| Crystal | Space group | Case | Method | Remark | Step dipole moment per period (positive if it lowers the work function) [D] |
|---|---|---|---|---|---|
| ruthenium metal | P63/mmc | step edge parallel to [-12-10] between (10-10) terraces, (40-41) vicinal slab, no reconstruction, step height 1 layer, terrace width 16.9 Å, short first interlayer spacing on the terrace, lowest-energy step-edge termination (PBEsol), minimum coordination number 8 at Ru | PBEsol | such dipoles came out smaller than the few measured ones | -0.028 |
| molybdenum | Im-3m | [01-1] step (for a miscut toward (111)) on the (211) surface, unreconstructed, monatomic step, from vicinal (533), terrace width 14.4 Å | LDA on rescaled PBEsol geometries | rough, as it depends on the slab's thickness; such dipoles came out smaller than the few measured ones | 0.105 |